Simulation summary

Zr4MoGe3 [I4/mcm] by PET-OMat-S (machine-learned potential) → formation energy per atom -0.70 eV per atom
Al3 Ca3 Sn2 Zn1 [P-62m] by GGA-PBEsol → average DOS within approximately ±0.2 eV of the Fermi level 0.387 states/eV per atom, Hill-averaged shear modulus G_H 36.88 GPa, VRH Young's modulus 90.29 GPa, elastic stiffness coefficient c11 98.86 GPa, elastic stiffness coefficient c12 35.65 GPa, elastic stiffness coefficient c13 32.72 GPa
Ga1 Sb3 Se6 [Cmc21] by rVV10 → unit-cell parameter a 11.36 Å, cell parameter along the b axis 14.07 Å, unit cell dimension c 7.028 Å
Gd1 Ir2 Si2 [I4/mmm], (100) surface plane, 4.0 Å thick film by HSE (remark: not the ground state; doubtful: it includes the strain energy of another functional's geometry) → specific surface energy 2.27 J m⁻²